r2SCAN+rVV10 gives one He atom in Y₂O₃ (amorphous) (solute at rest in its lowest-energy site in one amorphous cell, centred 2.46 Å from the nearest atom of the solute-free host, minimum solute–host separation r(He–O) = 2.59 Å) (remark: a learned potential made the glass) a harmonic wavenumber of the guest with the glass held still (highest mode) of 320 cm-1, a harmonic wavenumber of the guest with the glass held still (2nd highest mode) of 220 cm-1 and a harmonic wavenumber of the guest with the glass held still (3rd highest mode) of 110 cm-1.
r2SCAN+rVV10 predicts that one CO2 molecule in As₂Se₃ (amorphous) (solute at rest in its lowest-energy site in one amorphous cell, centred 2.54 Å from the nearest atom of the solute-free host, minimum solute–host separation r(O–As) = 2.93 Å) (remark: a learned potential made the glass) has a harmonic wavenumber of the guest with the glass held still (highest mode) of 2390 cm-1, a harmonic wavenumber of the guest with the glass held still (2nd highest mode) of 1350 cm-1, a harmonic wavenumber of the guest with the glass held still (3rd highest mode) of 600 cm-1, a harmonic wavenumber of the guest with the glass held still (4th highest mode) of 580 cm-1, a harmonic wavenumber of the guest with the glass held still (5th highest mode) of 150 cm-1 and a harmonic wavenumber of the guest with the glass held still (6th highest mode) of 130 cm-1.